First-principles data

crystal	symmetry	theory	enthalpy of formation [eV/atom]
Mg2LaBiO6	R-3	r²SCAN	-2.35